DFT results

rev-vdW-DF2 predicts that a (010)-oriented Sr2Cu2HfSe5 surface (space group C2/m, no. 12) (thickness t = 8.0 Å) (remark: doubtful: it includes the strain energy of another functional's geometry) has a surface energy of 0.60 J/m². HSE06 predicts that a (001)-oriented Au4Ag3 surface (space group Immm, no. 71) (thickness t = 10.0 Å) (remark: doubtful: it includes the strain energy of another functional's geometry) has a surface energy of 1.02 J/m². r2SCAN gives the (100) surface of Ba2LaRh (space group P4/nmm) (12.3 Å film) a surface energy of 0.57 J/m². HSE06 gives a (010)-oriented In2Ga3P4As surface (space group Cm, no. 8) (thickness t = 6.0 Å) a surface energy of 0.75 J/m². r2SCAN gives a (001)-oriented K2IrBr6 surface (space group C2/m, no. 12) (thickness t = 5.9 Å) a surface energy of 0.09 J/m². PET-MAD-S 1.6 (machine-learned potential) gives the (100) surface of PdTl2Br2Cl4 (space group I4/mmm) (13.9 Å film) a surface energy of 0.12 J/m². rMS-RPBEl predicts that a (010)-oriented Ga2Al2AsSb3 surface (space group Cm, no. 8) (thickness t = 6.4 Å) (remark: doubtful: it includes the strain energy of another functional's geometry) has a surface energy of 0.53 J/m². SevenNet-0 (machine-learned potential) predicts that a (100)-oriented Mn2Ga5 surface (space group P4/mbm, no. 127) (thickness t = 13.0 Å) has a surface energy of 0.90 J/m².